DFT results

| compound | system | method | remark | change in the vacuum energy level from the adsorbate-free to the adsorbate-covered surface [eV] |
|---|---|---|---|---|
| amorphous SiO2 with 4.1 OH per nm² | adsorbed atomic N, coverage 0.69 per nm² | r2SCAN on r2SCAN+rVV10 geometries | one small patch, and a learned potential made the glass; the surface is metastable, as it has a lower form; a bond of the surface opens | -0.12 |
| bare wurtzite ZnO(10-10) | adsorbed product of the step AlMe2* → AlMe* + Me* (earlier: AlMe3 monomer dissociates at its bond to Me), coverage 0.75 per nm² | r2SCAN on r2SCAN+rVV10 geometries | the product may have lower forms | 0.26 |